| Crystal | Symmetry | Case | Method | First-inflection energy of the boron K absorption edge with a full 1s core hole [eV] | Full-core-hole first-peak position in B 1s XAS [eV] | σ_abs at the first B K-edge XAS peak (FCH) [Mb] | Photon energy of the most intense B 1s NEXAFS resonance with a full core hole [eV] |
|---|---|---|---|---|---|---|---|
| BN | P63/mmc | element: B, hole: whole | r2SCAN, with a whole hole | 191.0 | 191.4 | 8.409 | 191.4 |